First-principles data

| compound | space group | functional | result |
|---|---|---|---|
| Fr1 Ni1 P1 S4 | I4/mcm | r2SCAN + SOC | valence-band spin-splitting energy 0.00 meV; valence-band linear Rashba/Dresselhaus spin-splitting coefficient 0.00 eV Å; conduction-band spin splitting 0.00 meV; spin-splitting strength α in the conduction band 0.00 eV Å |
| Ba3 F12 Y2 | P4/mbm | r2SCAN + SOC | valence-band spin-splitting energy 0.00 meV; valence-band linear Rashba/Dresselhaus spin-splitting coefficient 0.00 eV Å; conduction-band spin splitting 0.00 meV; spin-splitting strength α in the conduction band 0.00 eV Å |
| F2 Sr2 Te1 | I4/mmm | r2SCAN + SOC | valence-band spin-splitting energy 0.00 meV; valence-band linear Rashba/Dresselhaus spin-splitting coefficient 0.00 eV Å; conduction-band spin splitting 0.00 meV; spin-splitting strength α in the conduction band 0.00 eV Å |
| Ag1 I4 Ir1 | C2/m | r2SCAN + SOC | valence-band spin-splitting energy 0.00 meV; valence-band linear Rashba/Dresselhaus spin-splitting coefficient 0.00 eV Å; conduction-band spin splitting 0.00 meV; spin-splitting strength α in the conduction band 0.00 eV Å |
| Ba4 I1 Sb1 Te2 | P2/m | r2SCAN + SOC | valence-band spin-splitting energy 0.00 meV; valence-band linear Rashba/Dresselhaus spin-splitting coefficient 0.00 eV Å; conduction-band spin splitting 0.00 meV; spin-splitting strength α in the conduction band 0.00 eV Å |
| O8 P2 Pb1 Zr1 | C2/m | r2SCAN + SOC | valence-band spin-splitting energy 0.00 meV; valence-band linear Rashba/Dresselhaus spin-splitting coefficient 0.00 eV Å; conduction-band spin splitting 0.00 meV; spin-splitting strength α in the conduction band 0.00 eV Å |
| TiF4 (titanium tetrafluoride) | C2/c | r2SCAN + SOC | valence-band spin-splitting energy 0.00 meV; valence-band linear Rashba/Dresselhaus spin-splitting coefficient 0.00 eV Å; conduction-band spin splitting 0.00 meV; spin-splitting strength α in the conduction band 0.00 eV Å |
| Cs1 Mo2 O8 Rh1 | C2/m | r2SCAN + SOC | valence-band spin-splitting energy 0.00 meV; valence-band linear Rashba/Dresselhaus spin-splitting coefficient 0.00 eV Å; conduction-band spin splitting 0.00 meV; spin-splitting strength α in the conduction band 0.00 eV Å |
| BaO2 (barium peroxide) | P21/c | r2SCAN + SOC | valence-band spin-splitting energy 0.00 meV; valence-band linear Rashba/Dresselhaus spin-splitting coefficient 0.00 eV Å; conduction-band spin splitting 0.00 meV; spin-splitting strength α in the conduction band 0.00 eV Å |
| Cs4 S4 Si1 | P42/nmc | r2SCAN + SOC | valence-band spin-splitting energy 0.00 meV; valence-band linear Rashba/Dresselhaus spin-splitting coefficient 0.00 eV Å; conduction-band spin splitting 0.00 meV; spin-splitting strength α in the conduction band 0.00 eV Å |
| monoclinic Sr2ScSbO6 | - | r2SCAN + SOC | valence-band spin-splitting energy 0.00 meV; valence-band linear Rashba/Dresselhaus spin-splitting coefficient 0.00 eV Å; conduction-band spin splitting 0.00 meV; spin-splitting strength α in the conduction band 0.00 eV Å |
| Br1 I1 Li2 | P3m1 | r2SCAN + SOC | valence-band spin-splitting energy 0.00 meV; conduction-band spin splitting 0.00 meV |
| LuVO4 (lutetium orthovanadate) | Cmcm | r2SCAN + SOC | valence-band spin-splitting energy 0.00 meV; valence-band linear Rashba/Dresselhaus spin-splitting coefficient 0.00 eV Å; conduction-band spin splitting 0.00 meV; spin-splitting strength α in the conduction band 0.00 eV Å |
| KHCO2 (potassium formate) | Cmcm | r2SCAN + SOC | valence-band spin-splitting energy 0.00 meV; valence-band linear Rashba/Dresselhaus spin-splitting coefficient 0.00 eV Å; conduction-band spin splitting 0.00 meV; spin-splitting strength α in the conduction band 0.00 eV Å |
| H1 O8 Se2 Tl1 U1 | P21/c | r2SCAN + SOC | valence-band spin-splitting energy 0.00 meV; valence-band linear Rashba/Dresselhaus spin-splitting coefficient 0.00 eV Å; conduction-band spin splitting 0.00 meV; spin-splitting strength α in the conduction band 0.00 eV Å |
| Ga2 Ge1 O5 | Cmcm | r2SCAN + SOC | valence-band spin-splitting energy 0.00 meV; valence-band linear Rashba/Dresselhaus spin-splitting coefficient 0.00 eV Å; conduction-band spin splitting 0.00 meV; spin-splitting strength α in the conduction band 0.00 eV Å |
| RbAgC2 | P4/mmm | r2SCAN + SOC | valence-band spin-splitting energy 0.00 meV; valence-band linear Rashba/Dresselhaus spin-splitting coefficient 0.00 eV Å; conduction-band spin splitting 0.00 meV; spin-splitting strength α in the conduction band 0.00 eV Å |
| Ba1 Bi1 F1 Mg1 | P4/nmm | r2SCAN + SOC | valence-band spin-splitting energy 0.00 meV; valence-band linear Rashba/Dresselhaus spin-splitting coefficient 0.00 eV Å; conduction-band spin splitting 0.00 meV; spin-splitting strength α in the conduction band 0.00 eV Å |
| Ge2 Hg1 O8 Ra3 | P-3m1 | r2SCAN + SOC | valence-band spin-splitting energy 0.00 meV; valence-band linear Rashba/Dresselhaus spin-splitting coefficient 0.00 eV Å; conduction-band spin splitting 0.00 meV; spin-splitting strength α in the conduction band 0.00 eV Å |
| KLuS2 | P63/mmc | r2SCAN + SOC | valence-band spin-splitting energy 0.00 meV; valence-band linear Rashba/Dresselhaus spin-splitting coefficient 0.00 eV Å; conduction-band spin splitting 0.00 meV; spin-splitting strength α in the conduction band 0.00 eV Å |
| RbAgCeCl6 | P-31c | r2SCAN + SOC | valence-band spin-splitting energy 0.00 meV; valence-band linear Rashba/Dresselhaus spin-splitting coefficient 0.00 eV Å; conduction-band spin splitting 0.00 meV; spin-splitting strength α in the conduction band 0.00 eV Å |
| As2 Ba2 O5 | P21/c | r2SCAN + SOC | valence-band spin-splitting energy 0.00 meV; valence-band linear Rashba/Dresselhaus spin-splitting coefficient 0.00 eV Å; conduction-band spin splitting 0.00 meV; spin-splitting strength α in the conduction band 0.00 eV Å |
| Cu1 In1 S2 Se1 Zr1 | Cmcm | r2SCAN + SOC | valence-band spin-splitting energy 0.00 meV; valence-band linear Rashba/Dresselhaus spin-splitting coefficient 0.00 eV Å; conduction-band spin splitting 0.00 meV; spin-splitting strength α in the conduction band 0.00 eV Å |
| O6 Si1 Sr1 Te1 | P312 | r2SCAN + SOC | valence-band spin-splitting energy 3 meV; conduction-band spin splitting 0.00 meV |